At the r²SCAN+rVV10 level, an α-In2Se3-type monolayer of Ga2O3 (in a form that is polar, but stacked as AbBaC, on the polar form's lattice) (remark: not checked against measurements) shows a ΔE_tot w.r.t. the polar polymorph of 2.28 meV per 5-atom cell. According to r²SCAN, α-In₂Se₃-type AlGaSe₂Te monolayer, atomic planes Se/Al/Te/Ga/Se from bottom to top (ref. polar phase with the 4-coordinated metal on the bottom, AbCaB stacking with both metals 6-coordinated and the central anion centred, polar-phase lattice constant) (remark: not checked against measurements; the gap closes away from the polar form, so it's sensitive to the k-mesh; the polar form is unstable) has a ΔE_tot w.r.t. the polar polymorph of 16.03 meV per 5-atom cell.